First-principles data

Calculations on fluorine diffusing interstitially in cobalt in P6_3/mmc (ferromagnetic host, exposed to HF and H2 at 1 bar each, treated as a dilute solid solution with no compound precipitation) with PBEsol + harmonic transition-state theory on rescaled RPBE geometries and vibrations (remark: not checked against measurements) yield a log10 permeability in atoms/(m·s) at 100 °C of -51.7, a log10 permeability in atoms/(m·s) at 400 °C of -20.7 and a log10 permeability in atoms/(m·s) at 800 °C of -6.2.
With r2SCAN + harmonic transition-state theory, we obtain for sulfur diffusing interstitially in molybdenum mononitride in Pnma (in its stable configuration S displaces N and occupies its site, along [010], where diffusion is fastest, H2S and H2 partial pressures of 1 bar each, dilute limit assumed, compound formation neglected) (remark: not checked against measurements; the defect's cell may have distorted, which slightly raises its energy; the small cell strains the interstitial, raising its energy; the barrier along one axis is at rougher settings; a lower path may have been missed) a log10 permeability in atoms/(m·s) at 100 °C of -99.4, a log10 permeability in atoms/(m·s) at 400 °C of -46.5 and a log10 permeability in atoms/(m·s) at 800 °C of -21.9.
With r2SCAN + harmonic transition-state theory, we obtain for carbon diffusing interstitially in tantalum diboride in P6/mmm (fast-diffusion direction, which lies in the (001) plane, CH4/H2 atmosphere at 1 bar per gas, dilute-limit model excluding compound formation) (remark: not checked against measurements; the real crystal is probably full of vacancies, unlike this ideal one) a log10 permeability in atoms/(m·s) at 100 °C of -70.0, a log10 permeability in atoms/(m·s) at 400 °C of -26.6 and a log10 permeability in atoms/(m·s) at 800 °C of -6.2.
Calculations on phosphorus diffusing interstitially in scandium trialuminide in Pm-3m (p(P2) = 1 bar, dilute-solution approximation, compound formation neglected) with RPBE + harmonic transition-state theory on rescaled r2SCAN geometries and vibrations (remark: not checked against measurements) yield a log10 permeability in atoms/(m·s) at 400 °C of -2.4.
Calculations on nitrogen diffusing interstitially in nickel disilicide in Fm-3m (NH3 and H2 partial pressures of 1 bar each, dilute-solution approximation, compound formation neglected) with RPBE + harmonic transition-state theory on rescaled r2SCAN geometries and vibrations (remark: not checked against measurements) yield a log10 permeability in atoms/(m·s) at 100 °C of -10.2, a log10 permeability in atoms/(m·s) at 400 °C of 5.2 and a log10 permeability in atoms/(m·s) at 800 °C of 12.4.
With r2SCAN+rVV10 + harmonic transition-state theory on rescaled r2SCAN geometries and vibrations, we obtain for S migration by the interstitial mechanism in TiSi2 in Cmcm (on the way S takes a site of Si and pushes that atom out, in the fastest direction, along [001], under 1 bar of S2, as if the solution stayed dilute and no compound formed) (remark: not checked against measurements; an unconverged hop may be higher) a log10 permeability in atoms/(m·s) at 100 °C of -50.9, a log10 permeability in atoms/(m·s) at 400 °C of -20.5 and a log10 permeability in atoms/(m·s) at 800 °C of -6.3.
Calculations on oxygen diffusing interstitially in molybdenum disilicide in I4/mmm (direction of highest diffusivity, in the (001) plane, exposed to O2 at 1 bar, treated as a dilute solid solution with no compound precipitation) with RPBE + harmonic transition-state theory on rescaled r2SCAN geometries and vibrations (remark: not checked against measurements) yield a log10 permeability in atoms/(m·s) at 100 °C of -13.1, a log10 permeability in atoms/(m·s) at 400 °C of 0.9 and a log10 permeability in atoms/(m·s) at 800 °C of 7.5.
Calculations on iodine diffusing interstitially in aluminum in Fm-3m (resting configuration: I substitutes for Al and expels it, in I2 gas at 1 bar, ideal dilute solution without compound formation) with r2SCAN+rVV10 + harmonic transition-state theory on rescaled r2SCAN geometries and vibrations (remark: not checked against measurements; the small cell strains the interstitial, raising its energy; the small cell strains the saddle, raising its energy; one saddle of the network is mostly a move of host atoms, with an assumed prefactor; a lower path may have been missed; reaching this path from the most stable site may cost more) yield a log10 permeability in atoms/(m·s) at 100 °C of -81.1, a log10 permeability in atoms/(m·s) at 400 °C of -37.2 and a log10 permeability in atoms/(m·s) at 800 °C of -16.8.